Simulation summary

## Mo$_{3}$Te$_{8}$Ti (Pmm2), substitutional iodine on the tellurium site (site 3 of 4), 1 in 16
rVV10 results
DOS within ~0.4 eV of E$_{F}$: 0.411 states/eV per atom

## Au$_{2}$EuGe$_{2}$ (I4/mmm), (100) slab, 6.6 Å film
HISS results
magnetization M: 1.46 μB/atom